First-principles data

Task: estimate the PBE result for a 2D slab of platinum diselenide (PtSe2) (uniaxial strain of +1.2% in the sheet plane, transverse to the shortest primitive vector) (remark: doubtful).
Answer: m_e* 0.30 mₑ

Task: estimate the rSCAN result for SiSn (F-43m).
Answer: m_e* 0.14 mₑ

Task: estimate the PBE result for SnSi5C6 (P3m1).
Answer: m_e* 0.46 mₑ

Q: What does PBE+D3(BJ) give for AuScBr4 (C2/m) (remark: doubtful)?
A: The m_e* is 0.99 mₑ.

Task: estimate the LDA result for Cu2ScGaO4 (P-3m1).
Answer: m_e* 0.47 mₑ

Task: estimate the PBEsol result for Ba2SrTi3O9 (Amm2) (under biaxial strain of -1.5% in the (001) plane, other dimensions fixed).
Answer: m_e* 0.58 mₑ

Q: What does PBE+D3(BJ) give for Cd5HgS5Se (P3m1) (under an applied pressure of 0.5 GPa)?
A: The m_e* is 0.08 mₑ.

Task: estimate the LDA result for YPb2BiO6 (Fm-3m).
Answer: m_e* 0.32 mₑ

Q: What does PBEsol give for LuTaO4 (Pmn21)?
A: The m_e* is 0.98 mₑ.

Task: estimate the r²SCAN result for Zn4TeSSe2 (P3m1) (-1% (0001) biaxial strain).
Answer: m_e* 0.15 mₑ

Q: What does PBEsol give for ordered CdSe0.25Te0.75 (P-4m2)?
A: The m_e* is 0.05 mₑ.

Q: What does PBEsol give for cubic potassium hexabromotellurate (Fm-3m)?
A: The m_e* is 0.34 mₑ.